Calculated properties

HSE run on WRh2Co [Ama2], (010) surface, 9.2 Å film (remark: doubtful) finished: vacuum work function = 4.93 eV
EV93 run on ordered Ni₂Ge₀.₅Si₀.₅ (100) [No. 31], 5.6 Å film finished: vacuum work function = 4.32 eV
GGA-PBEsol run on ZrNi₂Al₅ (100) [No. 139], 4.0 Å film finished: vacuum work function = 4.37 eV
GGA-PBEsol run on SrAu₂Al₂, (100)-oriented film, about 9 Å thick (on the ordered crystal's own axes), with Ga for the outermost Al finished: vacuum work function = 3.75 eV
r2SCAN+rVV10 run on Sc4Cu2ZnAl [R-3m], (11-20) surface, 7.0 Å film finished: vacuum work function = 3.97 eV
TASK run on cubic ZrPt₃ (111), 6.9 Å film finished: vacuum work function = 4.65 eV
HSE run on LaPd₄Ge₂ (001) [No. 136], 9.8 Å film finished: vacuum work function = 3.89 eV
GGA-PBEsol run on Nb3WC4 [R-3m], (11-20) surface, 4.7 Å film finished: vacuum work function = 4.26 eV
DFT-LDA run on Y₄ScCu₅ (110) [No. 123], 4.8 Å film finished: vacuum work function = 3.37 eV
DFT-LDA run on CaZn₃Al (100) [No. 107], 4.2 Å film finished: vacuum work function = 3.70 eV
DFT-LDA run on MgAu₂ZnAl (11-20) [No. 156], 6.7 Å film finished: vacuum work function = 4.26 eV
mBEEF run on Sr₂Pt₂Sn (100) [No. 15], 9.8 Å film finished: vacuum work function = 2.75 eV
r²SCAN run on Ag₅Sn (010) [No. 65], 12.1 Å film finished: vacuum work function = 4.15 eV
vdW-DF2 run on Y₃Pd₂Sn₃ (10-10) [No. 189], 19.6 Å film finished: vacuum work function = 3.99 eV
HSE run on HfPd5In4 [P4/mmm], (110) surface, 4.7 Å film finished: vacuum work function = 4.32 eV
HSEsol run on NiHfAs₂, (100)-oriented film, about 10 Å thick (on the ordered crystal's own axes), with Sb for the outermost As finished: vacuum work function = 4.41 eV